Computed values

Within r2SCAN+D3(BJ), HfZrS3Te (Cm) (+1.5% biaxial strain in the (100) plane) is found to have a lattice parameter a of 14.09 Å, a unit-cell parameter b of 3.790 Å, a c of 6.539 Å, a theoretical density of 5.300 g cm⁻³, an average distance from each atom to its closest neighbor of 2.605 Å and a shortest bond length from S to its first coordination sphere of 2.527 Å.
Within r2SCAN+D4, Ga5P4Sb (#82) (lattice parameters set to In5P4Sb values) (remark: doubtful: the gap is so narrow that the bands may be crossed or inverted) is found to have a theoretical Eg (direct) of 0.092 eV.
Within r²SCAN, In4As3Bi (P-43m) is found to have a heat of formation of -0.28 eV atom⁻¹.
Zr2SnPtSe8 (#156) was studied in r2SCAN+D3(BJ), where its lattice parameter a equals 3.774 Å, its c equals 23.94 Å, its theoretical density equals 6.344 g cm⁻³ and its average distance from each atom to its closest neighbor equals 2.649 Å.